DFT results

| compound | space group | system | theory | remark | result |
|---|---|---|---|---|---|
| B2NP | Pmn21 | - | PBEsol | - | heat of formation -0.42 eV/atom |
| CsRbAuI | F-43m | - | HSE06 | - | calculated direct band gap 3.633 eV |
| Ni₂V₃ | I4/mmm, No. 139 | -1% uniaxial strain along [001] | r2SCAN | - | V/N 11.9 Å³/atom |
| GaAl4As5 | Cm | - | PBEsol | - | heat of formation -0.41 eV/atom |
| CaS₂ | Cmcm, No. 63 | - | PBEsol | - | heat of formation -1.32 eV/atom |
| BeCaBaSb₂ | Cmc2₁, No. 36 | -0.8% biaxial strain in the (100) plane | MGGAC | - | calculated band gap Eg 0.73 eV |
| Sc₃N₂ | R3̄m, No. 166 | - | r2SCAN | - | heat of formation -1.74 eV/atom |
| Ca₃Sr₃As₄P₂ | P6̄2m, No. 189 | - | PBEsol | - | V/N 26.9 Å³/atom |
| Ga₂AgLiS₄ | I4̄2m, No. 121 | - | PBEsol | - | V/N 20.2 Å³/atom |
| Sr3Ca3GeO8 | C2/m | -1.5% biaxial strain in the (001) plane | r2SCAN | - | maximum first-shell Ca–neighbour separation r_max 2.501 Å; perpendicular strain ε⊥ along the (001) normal 0.866 % |
| Mn₂Mg₂SeTe₃ | P4̄m2, No. 115 | on the lattice of Mg2Zn2SeTe3 | PBEsol | - | magnetic moment 1.24 μB per atom |
| SnRh₂Ba | R3̄m, No. 166 | +1.5% uniaxial strain along [0001] | HSE06 | without LO-TO splitting | highest-frequency Γ mode without LO–TO splitting 208 cm⁻¹ |
| In₂CuAgTe₄ | I4̄2m, No. 121 | +1% biaxial strain in the (001) plane | HSE06 | - | calculated direct band gap 0.675 eV; E_strained − E_unstrained 1.034 meV atom⁻¹; average of the two in-plane principal stresses (tension taken as positive) 0.508 GPa |
| Pt₅PdCo₂ | I4/mmm, No. 139 | +1.2% uniaxial strain along [001] | EAM (force field) | - | V/N 13.9 Å³/atom |
| rutile IrO₂ | - | +3% uniaxial strain along [001] | SevenNet-0 (machine-learned potential) | - | E_strained − E_unstrained 6.875 meV atom⁻¹; uniaxial stress (tension positive) 6.823 GPa |
| AuBaH₃ | R3m, No. 160 | - | PBEsol | - | conduction-band effective mass 0.28 m_0 |
| Pd₂HfMg | Fm3̄m, No. 225 | +2% biaxial strain in the (111) plane | r2SCAN | - | lowest optical-branch frequency at the BZ center (negative for an imaginary mode) 86.91 cm⁻¹ |
| Ni₂AuSr₂ | Immm, No. 71 | - | PET-OMat-S (machine-learned potential) | - | V/N 22.1 Å³/atom |
| Ti₃HfSi₂C₆ | P3m1, No. 156 | +1.5% biaxial strain in the (0001) plane, other dimensions held | PBEsol | - | lowest optical-branch frequency at the BZ center (negative for an imaginary mode) 41.94 cm⁻¹ |
| Ti3TaZn2 | P-3m1 | on the lattice of Ti3TaSn2 | HSE06 | - | calculated band gap Eg 0.00 eV |
| Sn₂HfTe₆ | P3̄m1, No. 164 | - | vdW-DF3-opt2 | - | V/N 31.4 Å³/atom |
| SnHfSe₂Te₂ | C2/m, No. 12 | - | rVV10 | - | V/N 30.0 Å³/atom |
| Ag₃RuY₄ | P4/mmm, No. 123 | - | PET-OMat-S (machine-learned potential) | - | stiffness matrix element C44 32.82 GPa; Poisson's ratio from the Hill-averaged bulk and shear moduli 0.321; polycrystalline longitudinal elastic wave velocity vl 3.983 km/s; vt (polycrystal) 2.044 km/s; Debye temperature ΘD from the average sound velocity 239.8 K |
| ZnCdMg₂Te₄ | Pmm2, No. 25 | - | PBEsol | - | vt (polycrystal) 1.732 km/s; Debye temperature ΘD from the average sound velocity 182.2 K |
| GaInYLu | P4mm, No. 99 | - | MACE-MPA-0 (machine-learned potential) | doubtful: it relaxed to a cell whose proportions differ from the given one's by over 8% | lowest optical-branch frequency at the BZ center (negative for an imaginary mode) 71.11 cm⁻¹ |
| Pt₁₀TaHf | C2/m, No. 12 | -3% biaxial strain in the (001) plane | r2SCAN | - | lowest optical-branch frequency at the BZ center (negative for an imaginary mode) 64.45 cm⁻¹ |
| SnNa₂MgSSe₃ | Cm, No. 8 | - | PET-OMat-S (machine-learned potential) | - | bulk modulus B 29 GPa |
| Ir₇Ti | Fm3̄m, No. 225 | - | HISS+SOC | - | density of states within about 0.2 eV of the Fermi energy 0.609 states/eV per atom |
| AlScB₂N₄ | Pm, No. 6 | - | r2SCAN | - | heat of formation -1.13 eV/atom |
| AgZnPd₆Fe₄ | I4/mmm, No. 139 | - | SevenNet-0 (machine-learned potential) | - | Voigt–Reuss–Hill shear modulus 37.57 GPa; isotropic Young's modulus in the Voigt–Reuss–Hill (VRH) scheme 104.8 GPa; maximum phonon frequency at Γ (simulation cell) 255.6 cm⁻¹; formation energy referenced to the P4/mmm phases of Fe₂Pd₃Zn and Fe₂Pd₃Ag 2.707 meV atom⁻¹; Poisson's ratio from the Hill-averaged bulk and shear moduli 0.394; polycrystalline longitudinal elastic wave velocity vl 4.670 km/s |
| Mg3Cu3In | R-3m | - | r2SCAN | - | heat of formation -0.01 eV/atom |
| ZnOsK₂C₆N₆ | Fm3̄m, No. 225 | - | r2SCAN | - | heat of formation -0.23 eV/atom |